First-principles data

r2SCAN gives N_{i} in monoclinic HfO2 (C1 geometry, q = +3) a ⟨d(N–O)⟩ over 2 O neighbors of the defect N of 1.273 Å and a total spin moment m_spin of 0 μB.